1. HfZrO4 (Pc), vacancy of O next to interstitial H, on the O site with 2 Hf + 1 Zr neighbours at a mean 2.11 Å, net spin 1 μB at charge +2 and 0 μB at charge +1, in a metastable form at charge +2: DD-r2SCAN (remark: one charge is never the lowest (negative U); the pair isn't bound at some charges; the host itself traps this carrier about as well) (+2/+1) level relative to the valence band maximum 0.72 eV, (+2/+1) level's depth below the conduction band minimum 5.61 eV
2. rutile (O2Ti), substitutional Fe on the Ti site (FeTi), total magnetic moment 3 μB for q = +1 and 4 μB for q = 0: DFT-r2SCAN (remark: one charge is never the lowest (negative U); the spin is unsure; depends on the cell's size; the host itself traps this carrier about as well; this method missed its lab check) (+1/0) level relative to the valence band maximum 0.37 eV, (+1/0) level's depth below the conduction band minimum 1.84 eV
3. C (Fd-3m, No. 227), divacancy (VC–VC), total magnetic moment 1 μB for q = +1 and 2 μB for q = 0: DD-r2SCAN (remark: the spin is unsure) (+1/0) level relative to the valence band maximum 0.88 eV, (+1/0) level's depth below the conduction band minimum 4.71 eV
4. AlAs8Ga7 (F-43m, No. 216), substitutional P on the Ga site (PGa), ordered compound, not a random alloy, Wyckoff site 4a, 4 × As at d_avg = 2.46 Å: r2SCAN with HSE06 band edges (remark: spin-orbit coupling matters here, and is left out) (+2/+1) level relative to the valence band maximum 0.60 eV, (+2/+1) level's depth below the conduction band minimum 0.89 eV, (+1/0) level relative to the valence band maximum 0.97 eV, (+1/0) level's depth below the conduction band minimum 0.52 eV